First-principles data

compound, system, theory, remark, Bader effective charge of the struck silicon atom before momentum transfer [e], "avg. Bader charge (bonded Si neighbors, pre-kick) [e]"
Si(111) with an on-top H monolayer (one per top Si) plus an additional 1.7 HF per nm², "recoil ejection of Si(SiH)F2 from the surface, Si(SiH)F₂ recoiling as a unit along the outward normal, bound to the surface by 3 Si–Si bonds, its Si initially 2.98 Å below the uppermost atom, 1.15 nm² supercell at 0 K", r²SCAN, Bader's method divides the host's own bonds unreliably, 0.13, -0.05